{"compound": "bare Co(0001)", "system": "surface Co atom (bonded to 9 Co, and to Cl and Si of the adsorbate; 0.1 Å above the adsorbate-free surface's top heavy atom; one of 2 alike) beside the adsorbed product of the step SiCl4 → SiCl3* + Cl*, coverage 1.19 per nm²", "method": "r2SCAN ΔSCF on r2SCAN+rVV10 geometries", "remark": "its lab check passed, but had no case like this; the product may have lower forms; about the mean of a spin-split line", "ΔEB(Co 2p3/2) relative to the substrate line [eV]": -0.14, "initial-state contribution to the substrate-referenced cobalt 2p3/2 binding-energy shift [eV]": -0.18, "core-hole screening contribution to the Co 2p3/2 BE shift relative to the substrate signal [eV]": 0.04}